Computed values

At the r²SCAN+rVV10 level, the etch step (*O)SiF3 + HF(g) + iPrOH(g) → *OH + CH3(CH(CH3)(OH))(g) + SiF4(g) (HF breaking the last Si-O back bond, with iPrOH as the proton's relay; once the site has reacted with 2 HF) on amorphous SiO2 with a surface OH concentration of 4.1 × 10¹⁴ cm⁻² (surface Si with pre-reaction bonds to F of 1.56, 1.57 and 1.57 Å and to O of 1.60 Å, of which the 1.60 Å one breaks, lateral cell area 1.45 nm²) (remark: one patch of a glass that a learned potential made; one site of one small amorphous model; the surface is metastable, as it has a lower form) shows a zero-point energy correction to the co-adsorption energy of the two reactant molecules of 0.13 eV and a zero-point vibrational energy (ZPVE) correction to the reaction energy, with reactants and products at infinite separation of 0.07 eV.